* Sn-doped m-ZrO2 (P21/c), 6.25 cat% Sn, epitaxially strained to the (001) plane of the polar phase at +2% biaxial strain, in its own lowest-energy orientation, single Zr30Sn2O64 SQS: r²SCAN+rVV10 lattice parameter β of the monoclinic cell 99.2 deg, volume per cation site 35.27 Å^3, average in-plane stress (positive = tensile, negative = compressive) 0.1 GPa
* P21/c monoclinic HfO2 with cation-site Al (3.12%) and anion-site H (1.56%), zero external stress, random alloy modelled by one Hf31AlO63H SQS: r²SCAN+rVV10 lattice parameter β of the monoclinic cell 99.4 deg, volume per cation site 34.18 Å^3
* Si/Ti co-substituted ZrO2 (monoclinic, P21/c) with cation fractions of 3.12% and 3.12%, respectively, zero external stress, random alloy modelled by one Zr30SiTiO64 SQS: r²SCAN+rVV10 lattice parameter β of the monoclinic cell 99.7 deg, volume per cation site 35.00 Å^3
* monoclinic (P21/c) ZrO2 with Sc on 12.5% of the cation sites and compensating vacancies on 3.12% of the O sites, clamped to the polar phase's (001) plane at -2% biaxial strain, in its own lowest orientation, one quasi-random Zr28Sc4O62 cell: r²SCAN+rVV10 lattice parameter β of the monoclinic cell 97.9 deg, volume per cation site 33.90 Å^3, average in-plane stress (positive = tensile, negative = compressive) -10.0 GPa